DFT-r2SCAN predicts that tetragonal Ag₆AuGa [#123] has an absorptive part of the interband relative permittivity at 3 eV of 1.9 and an absorptive part of the interband relative permittivity at 5 eV of 3.9.
r2SCAN+rVV10 predicts that monoclinic RhBi₂ [#12] has an absorptive part of the interband relative permittivity at 3 eV of 17 and an absorptive part of the interband relative permittivity at 5 eV of 8.2.
DFT-r2SCAN predicts that Hf4In5Ga2 [P2/m] has an absorptive part of the interband relative permittivity at 0.5 eV of 34, an absorptive part of the interband relative permittivity at 0.75 eV of 28, an absorptive part of the interband relative permittivity at 1 eV of 40, an absorptive part of the interband relative permittivity at 1.25 eV of 40, an absorptive part of the interband relative permittivity at 1.5 eV of 32 and an absorptive part of the interband relative permittivity at 2 eV of 24.
DFT-r2SCAN predicts that monoclinic Sr₃Mg₇Zn₄ [#12] has an absorptive part of the interband relative permittivity at 3 eV of 6.5 and an absorptive part of the interband relative permittivity at 5 eV of 2.2.
DFT-r2SCAN predicts that cubic Er₄Ir₇Ge₆ [#229] has an absorptive part of the interband relative permittivity at 0.5 eV of 23, an absorptive part of the interband relative permittivity at 0.75 eV of 13, an absorptive part of the interband relative permittivity at 1 eV of 7.9, an absorptive part of the interband relative permittivity at 1.25 eV of 8.5, an absorptive part of the interband relative permittivity at 1.5 eV of 11 and an absorptive part of the interband relative permittivity at 2 eV of 16.
DFT-r2SCAN predicts that hexagonal SrLaGa₄ [#191] has an absorptive part of the interband relative permittivity at 3 eV of 15 and an absorptive part of the interband relative permittivity at 5 eV of 7.9.
DFT-r2SCAN gives monoclinic Hf₆C₃ON₂ [#12] an absorptive part of the interband relative permittivity at 0.5 eV of 58, an absorptive part of the interband relative permittivity at 0.75 eV of 45, an absorptive part of the interband relative permittivity at 1 eV of 24, an absorptive part of the interband relative permittivity at 1.25 eV of 13, an absorptive part of the interband relative permittivity at 1.5 eV of 8.8 and an absorptive part of the interband relative permittivity at 2 eV of 5.9.
DFT-r2SCAN predicts that tetragonal La₂AgAl₄Ge₃ [#115] has an absorptive part of the interband relative permittivity at 3 eV of 19 and an absorptive part of the interband relative permittivity at 5 eV of 7.1.
DFT-r2SCAN predicts that La3NiN [Pnma] has an absorptive part of the interband relative permittivity at 0.5 eV of 60, an absorptive part of the interband relative permittivity at 0.75 eV of 46, an absorptive part of the interband relative permittivity at 1 eV of 35, an absorptive part of the interband relative permittivity at 1.25 eV of 26, an absorptive part of the interband relative permittivity at 1.5 eV of 16 and an absorptive part of the interband relative permittivity at 2 eV of 15.
DFT-r2SCAN gives rhombohedral Y₅S₄ [#166] an absorptive part of the interband relative permittivity at 3 eV of 3.0 and an absorptive part of the interband relative permittivity at 5 eV of 3.7.
DFT-r2SCAN predicts that Sr2Pd3AuAl4 [P-4m2] has an absorptive part of the interband relative permittivity at 3 eV of 4.0 and an absorptive part of the interband relative permittivity at 5 eV of 4.3.
DFT-r2SCAN predicts that tetragonal HfAl₂ [#141] has an absorptive part of the interband relative permittivity at 3 eV of 17 and an absorptive part of the interband relative permittivity at 5 eV of 10.
r2SCAN+rVV10 predicts that LaAuBi [R-3m] has an absorptive part of the interband relative permittivity at 3 eV of 14 and an absorptive part of the interband relative permittivity at 5 eV of 9.6.
r2SCAN+rVV10 predicts that orthorhombic Y₄AlTe₃ [#65] has an absorptive part of the interband relative permittivity at 3 eV of 6.0 and an absorptive part of the interband relative permittivity at 5 eV of 8.5.
DFT-r2SCAN gives orthorhombic Y₅PtAu₂ [#55] an absorptive part of the interband relative permittivity at 0.5 eV of 67, an absorptive part of the interband relative permittivity at 0.75 eV of 50, an absorptive part of the interband relative permittivity at 1 eV of 34, an absorptive part of the interband relative permittivity at 1.25 eV of 22, an absorptive part of the interband relative permittivity at 1.5 eV of 19 and an absorptive part of the interband relative permittivity at 2 eV of 15.
DFT-r2SCAN predicts that orthorhombic YRh₆Ga₅ [#65] has an absorptive part of the interband relative permittivity at 3 eV of 15 and an absorptive part of the interband relative permittivity at 5 eV of 8.9.
r2SCAN+rVV10 gives GaBi [Fmmm] an absorptive part of the interband relative permittivity at 0.5 eV of 86, an absorptive part of the interband relative permittivity at 0.75 eV of 65, an absorptive part of the interband relative permittivity at 1 eV of 69, an absorptive part of the interband relative permittivity at 1.25 eV of 46, an absorptive part of the interband relative permittivity at 1.5 eV of 40 and an absorptive part of the interband relative permittivity at 2 eV of 29.
DFT-r2SCAN gives orthorhombic Mg₆AgZn₅ [#65] an absorptive part of the interband relative permittivity at 0.5 eV of 70, an absorptive part of the interband relative permittivity at 0.75 eV of 55, an absorptive part of the interband relative permittivity at 1 eV of 81, an absorptive part of the interband relative permittivity at 1.25 eV of 52, an absorptive part of the interband relative permittivity at 1.5 eV of 26 and an absorptive part of the interband relative permittivity at 2 eV of 8.8.
r2SCAN+rVV10 gives tetragonal Ag₂MgGaTe₄ [#82] an absorptive part of the interband relative permittivity at 3 eV of 2.7 and an absorptive part of the interband relative permittivity at 5 eV of 9.0.
DFT-r2SCAN gives monoclinic CuAg₄ [#12] an absorptive part of the interband relative permittivity at 3 eV of 2.7 and an absorptive part of the interband relative permittivity at 5 eV of 4.0.
DFT-r2SCAN predicts that tetragonal Sc₂RhAg [#123] has an absorptive part of the interband relative permittivity at 0.5 eV of 39, an absorptive part of the interband relative permittivity at 0.75 eV of 27, an absorptive part of the interband relative permittivity at 1 eV of 15, an absorptive part of the interband relative permittivity at 1.25 eV of 11, an absorptive part of the interband relative permittivity at 1.5 eV of 10 and an absorptive part of the interband relative permittivity at 2 eV of 7.5.
DFT-r2SCAN gives orthorhombic La₃Pt₄Si₄ [#71] an absorptive part of the interband relative permittivity at 3 eV of 9.4 and an absorptive part of the interband relative permittivity at 5 eV of 8.2.
DFT-r2SCAN predicts that monoclinic La₂Rh₂Au₃ [#12] has an absorptive part of the interband relative permittivity at 0.5 eV of 40, an absorptive part of the interband relative permittivity at 0.75 eV of 30, an absorptive part of the interband relative permittivity at 1 eV of 26, an absorptive part of the interband relative permittivity at 1.25 eV of 25, an absorptive part of the interband relative permittivity at 1.5 eV of 24 and an absorptive part of the interband relative permittivity at 2 eV of 19.
DFT-r2SCAN gives cubic HfNb₂Ir [#216] an absorptive part of the interband relative permittivity at 3 eV of 18 and an absorptive part of the interband relative permittivity at 5 eV of 13.